TiNbSe$_{4}$ (Cm, no. 8)
functional: r2SCAN+rVV10
remark: the magnetic order is undecided
total magnetic moment per atom: 0.17 Bohr magnetons per atom

HfV$_{2}$Ga$_{4}$ (I4/mmm, no. 139)
functional: r2SCAN
mean atomic volume: 15.3 A^3/atom

Pt$_{2}$Ag (Fd-3m, no. 227)
functional: PBE
total magnetic moment per atom: 0.00 Bohr magnetons per atom

Br|Si3|H with 12×10¹² electrons per cm²
functional: r2SCAN
Stark-induced change in the band gap: 31 meV
capacitive effective thickness: 1.46 nm

NaSrPd$_{4}$(010) slab (Cmmm, no. 65), another cut
functional: LDA
surface energy σ: 1.20 J m-2

WS$_{2}$ grown at 800 °C (anion share 0.6) with Nb at a doping level of 10^20.7 cm⁻³
functional: VASP (PBEsol)
base-10 logarithm of the hole concentration per cm³: 20.70
acceptor ionization energy E$_{A}$: 0.110 eV
log₁₀ solid solubility (cm⁻³): 20.62
dopant supersaturation: 0.0559 eV

K$_{2}$NaAlO$_{3}$ (C2/m, no. 12)
functional: HSE06
calculated E$_{g}$^dir: 4.73 eV

SiC: 4H-SiC with 3 C and 1 H added, and 1 Si removed, in charge state +1, structure fa0c0e
functional: r2SCAN
E − E$_{initial}$: -0.51 eV

α-titanium nitride bromide
functional: r2SCAN+rVV10
total magnetic moment per atom: 0.00 Bohr magnetons per atom

HgZn$_{2}$F$_{6}$ (P-31m, no. 162)
functional: r2SCAN+rVV10, averaged at 300 K
mean hole effective mass m$_{h}$*: 2.57 m_0

Na$_{4}$Mg$_{3}$Sb$_{2}$O$_{10}$ (P1, no. 1)
functional: r2SCAN
mean atomic volume: 11.8 A^3/atom

TiNbPd$_{8}$ (Amm2, no. 38)
functional: r2SCAN
ρ$_{calc}$: 10.96 g/cm³
ΔE vs. competing phases: 7 meV/atom
cohesive energy E$_{c}$: 4.86 eV/atom
DOS(E$_{F}$): 0.40 per eV per atom

InP (dopant: Hg, doping level: 1.5×10¹³/cm³, strain: +0.6%)
functional: VASP (PBEsol)
E$_{bind}$: 48.6 meV
carrier freeze-out point: 58.2 K

PuFeC$_{2}$ (Amm2, no. 38)
functional: the Hubbard-I limit (on PBEsol, with multiplets scaled as the lanthanides' are)
valency of the f-element ion within the Hubbard-I approximation: 3
valence-band-to-f charge-transfer energy in the Hubbard-I approximation: 2.9 eV

CaMg (Pm-3m, no. 221)
functional: r2SCAN
total magnetic moment per atom: 0.00 Bohr magnetons per atom

Au on GaP(110)
functional: our DFT code (PBE)
Φ$_{Bn}$: 1.54 eV
interfacial separation energy: 1.44 J m-2
pinning factor S: 0.042
observed: Au on GaP: Schottky barrier for electrons = 1.3 eV (n-type, contact without grown oxide)